DFT results

With r²SCAN, we obtain for Fe3SnGe [R-3m] a largest atomic moment of 2.57 μB, a magnetisation of 1.09 T, a size of the spin polarisation at Fermi level of 17 % and a lead of parallel spins over the best other order of 6 meV per magnetic atom.